Computed values

PBE predicts that SnGe3Si2N8 (space group Pm) (-1.5% uniaxial strain along [100]) has a me* of 0.30 m_0.

LDA+U predicts that Ba2CaTi3O9 (space group P-3m1) (remark: doubtful) has a hole effective mass mh* harmonically averaged over directions of 1.131 m_0.